{"compound": "As2Ba3Cd2O5Sc2", "space_group": "I4/mmm, tetragonal", "method": "HSE06", "calculated band gap [eV]": 2.0}